Simulation summary

r2SCAN meta-GGA predicts that the (100) surface of Zr4CuGe (P4/mcc) has a workfunction of 3.6 eV.
r2SCAN meta-GGA gives the (101) surface of Nb6V3Ni3C2 (Imm2) an energy of hydrogen adsorption with the regularized-restored SCAN (r²SCAN) functional of -1.16 eV.
HSE06 hybrid DFT gives O₁₁Sr₄Zr₄ (Pm) a computed Eg^dir of 0.83 eV and a computed band gap in the presence of spin-orbit coupling of 0.73 eV.
r2SCAN meta-GGA gives Ca2RhZn6 (R-3m) a shear elastic modulus of 32 GPa and an elastic modulus of 84 GPa.